AlCrO₃(112̄3) surface (space group R32) / r2SCAN / surface energy per unit area 2.11 J m⁻²
SiI2 (space group P63/m), (10-10) surface / r2SCAN+rVV10 / surface energy per unit area 0.05 J m⁻²
Sc2TeS2 (space group Fddd), (012) surface / r2SCAN / surface energy per unit area 0.49 J m⁻²
Cs2SnI6 (space group Fm-3m), (211) surface / r2SCAN+rVV10 / surface energy per unit area 0.19 J m⁻²
PtIn (space group C2/m), (31-3) surface / r2SCAN / surface energy per unit area 1.08 J m⁻²
Ti₄Re₂O(331) surface (space group Fd3̄m) / r2SCAN / surface energy per unit area 2.38 J m⁻²
Mg₅TeSe₃S(201̄) surface (space group P2₁) / r2SCAN / surface energy per unit area 0.48 J m⁻²
Ta₄Ir₂N(211) surface (space group Fd3̄m) / r2SCAN / surface energy per unit area 2.66 J m⁻²
Ti₃Os₅Ge₂(101̄0) surface (space group R3̄m) / r2SCAN / surface energy per unit area 2.97 J m⁻²
TiWFe₂Os₂Al₂(101) surface (space group I4̄2d), spin polarisation off / r2SCAN / surface energy per unit area 3.37 J m⁻²
ScW₂Mo(310) surface (space group F4̄3m) / r2SCAN / surface energy per unit area 2.53 J m⁻²
KThPa₂O₃N₃(001) surface (space group C2/m) / r2SCAN+rVV10 (remark: may be polar) / surface energy per unit area 0.85 J m⁻²